First-principles data

r2SCAN predicts that Mn4RhS8 (C2/m) has a shear modulus of 39 GPa and a modulus of elasticity of 97 GPa.

r2SCAN+rVV10 gives Rb2SiP2 (Ibam) a shear modulus of 11 GPa and a modulus of elasticity of 28 GPa.

r2SCAN gives ZrNiAl (P-62m) a shear modulus of 77 GPa and a modulus of elasticity of 198 GPa.

r2SCAN+rVV10 gives Zr3AsTe3 (R3m) a shear modulus of 27 GPa and a modulus of elasticity of 68 GPa.

r2SCAN+rVV10 predicts that LiRh2Sb (Fm-3m) has a shear modulus of 62 GPa and a modulus of elasticity of 166 GPa.

r2SCAN predicts that MgSc2S3 (I4/mmm) has a shear modulus of 63 GPa and a modulus of elasticity of 155 GPa.

r2SCAN+rVV10 predicts that RuGa2 (Fddd) has a shear modulus of 104 GPa and a modulus of elasticity of 263 GPa.

r2SCAN predicts that Sc2Cu5Ga3 (R-3m) has a shear modulus of 43 GPa and a modulus of elasticity of 116 GPa.

r2SCAN predicts that ε-Hf3N2 has a shear modulus of 152 GPa and a modulus of elasticity of 371 GPa.

r2SCAN predicts that Cu2CdGeTe2S2 (C2) has a shear modulus of 26 GPa and a modulus of elasticity of 67 GPa.

r2SCAN predicts that Fe3Rh (P4/mmm) has a shear modulus of 93 GPa and a modulus of elasticity of 241 GPa.

r2SCAN predicts that Hf3TiC4 (R-3m) has a shear modulus of 190 GPa and a modulus of elasticity of 454 GPa.

r2SCAN gives Y2Ni5Cu5 (Pmmm) a shear modulus of 65 GPa and a modulus of elasticity of 170 GPa.

r2SCAN+rVV10 gives In2Te2Se (Cc) a shear modulus of 13 GPa and a modulus of elasticity of 32 GPa.

r2SCAN predicts that KGd2AgS4 (Cmcm) has a shear modulus of 28 GPa and a modulus of elasticity of 71 GPa.

r2SCAN gives ZnGeF6 (R-3) a shear modulus of 35 GPa and a modulus of elasticity of 79 GPa.

r2SCAN predicts that TbVO4 (I41/amd) has a shear modulus of 53 GPa and a modulus of elasticity of 141 GPa.

r2SCAN+rVV10 predicts that In2SbSe (P4/mmm) has a shear modulus of 33 GPa and a modulus of elasticity of 84 GPa.

r2SCAN+U gives alpha-MnMoO4-type chromium(III) vanadate a shear modulus of 63 GPa and a modulus of elasticity of 168 GPa.

r2SCAN predicts that Sc3CrO6 (R-3) has a shear modulus of 87 GPa and a modulus of elasticity of 226 GPa.

r2SCAN+U gives divanadium trisulfate (V2(SO4)3) (P21/c) a shear modulus of 41 GPa and a modulus of elasticity of 99 GPa.

r2SCAN gives HfSiSe (P4/nmm) a shear modulus of 45 GPa and a modulus of elasticity of 105 GPa.

r2SCAN predicts that Ti2ON (R-3m) has a shear modulus of 138 GPa and a modulus of elasticity of 350 GPa.

r2SCAN+rVV10 gives PtGeS (Pca21) a shear modulus of 88 GPa and a modulus of elasticity of 222 GPa.